Calculated properties

According to r2SCAN meta-GGA, Cu2Al4Te7 [C2] has a heat of formation of -0.48 eV per atom.
According to r2SCAN meta-GGA, the (112) surface of Pt5SnP [P4/mmm] has an E_surf of 1.15 J/m2.
According to learned potential, on a structure that it relaxed and DFT didn't, the (111) surface of ErNiBC [P4/nmm] has a MLIP adsorption energy of H (MLIP-relaxed structure, no DFT relaxation) of -0.83 eV, a MLIP adsorption energy of C (MLIP-relaxed structure, no DFT relaxation) of 2.51 eV, a MLIP adsorption energy of O (MLIP-relaxed structure, no DFT relaxation) of -1.03 eV and a CO adsorption energy from a machine learning potential (structure relaxed with that potential, not DFT) of -1.55 eV.
According to r2SCAN meta-GGA, Mg4Cu3Bi4 [P-4m2] has a heat of formation of -0.16 eV per atom.
According to HSE06 hybrid DFT, Cs2CaMgCl6 [P-3m1, No. 164] has a theoretical Eg of 6.65 eV.
At the VASP (PBEsol with hybrid band edges) level, SnS, doped with 10^19 cm⁻³ Na, grown at 350 °C with anion share 1 shows a log10 of the p-type carrier density in 1/cm³ of 19.02, an acceptor ionisation energy of 0.00140 eV and a supersaturation of the dopant of -0.236 eV.
According to r2SCAN meta-GGA, Mg2Hf3Pd2 [I4/mmm, No. 139] has a magnetization M of 0.00 μ_B/atom.
According to r2SCAN+rVV10, elpasolite Cs2NaScBr6 has a magnetization M of 0.00 μ_B/atom.